With PBE+D3, we obtain for the (11-20) surface plane of rhombohedral ordered Mg0.5Zn0.5Se (#160) (6.2 Å film) a surface energy of 0.7 J/m2.
Calculations on the (11-20) surface plane of trigonal PdNiBi2 (#164) (6.3 Å film) with GGA-PBE (remark: doubtful: it includes the strain energy of another functional's geometry) yield a surface energy of 0.8 J/m2.